Calculated properties

Task: estimate the LAK result for VAl12 intermetallic [Im-3].
Answer: density of electronic states g(E) within roughly 0.4 eV on either side of the Fermi level 0.476 states/eV per atom

Task: estimate the SevenNet-0 (machine-learned potential) result for a neutral Sb monovacancy (V_Sb) in Bi2Sb2Te3 [R-3m] (28-atom supercell, elemental reference states).
Answer: E_f 0.28 eV

Task: estimate the SevenNet-0 (machine-learned potential) result for Mo substituting for Ga (Mo_Ga) in zinc blende GaP (1 out of 16).
Answer: substitution energy E_sub 1.41 eV

Task: estimate the DFT-HSE06 result for Ag substituting for Ti (Ag_Ti) (site 2 of 2) in La4Ti3O12 (lanthanum titanium oxide) [R-3] (1 out of 6).
Answer: a-axis lattice constant 5.574 Å, lattice constant c 26.35 Å, mean distance between the dopant and its 6 nearest neighbours 2.133 Å and per-atom volume change ΔV/V_0 1.964 %

Q: What does BEEF-vdW give for the (0001) surface of RhPt3Pd3 [R-3] (9.0 Å film)?
A: The work function Φ is 5.60 eV.

Q: What does sX-LDA give for the (110) surface of In2GeS [I-42d] (8.5 Å film)?
A: The calculated band gap is 1.05 eV.

Task: estimate the HSEsol result for a (001)-oriented surface of Se [Cmcm] (11.3 Å thick film) (remark: doubtful: it includes the strain energy of another functional's geometry).
Answer: specific surface energy -0.27 J/m^2
Experiment gives Se (P3121) a mean surface energy of 0.291 J/m² (sessile drop).

Task: estimate the DFT-HSE06 result for a (10-10)-oriented surface of ScZr8 intermetallic [P6/mmm] (14.9 Å thick film) (remark: doubtful: it includes the strain energy of another functional's geometry).
Answer: specific surface energy 2.07 J/m^2

Q: What does DFT (LDA) give for ScPtAgIn [F-43m]?
A: The density of electronic states g(E) within roughly 0.2 eV on either side of the Fermi level is 0.535 states/eV per atom and the mean magnitude of the group velocity on the Fermi surface is 5.639 10⁵ m/s.

Task: estimate the DFT-r2SCAN result for a (110)-oriented surface of Tl5BiTe4 (thallium bismuth telluride) [C2/m] (8.8 Å thick film).
Answer: EA 3.44 eV

Q: What does DFT-r2SCAN give for Si substituting for Ga in CuGa4AlTe8 [P-42m] (1 in 8)?
A: The a-axis lattice constant is 5.990 Å, the lattice constant c is 11.93 Å, the mean distance between the dopant and its 4 nearest neighbours is 2.602 Å and the per-atom volume change ΔV/V_0 is 0.218 %.

Q: What does r²SCAN+D3(BJ) give for a (010)-oriented surface of Al3AsB2P4 [Cm] (7.1 Å thick film)?
A: The EA is 4.42 eV.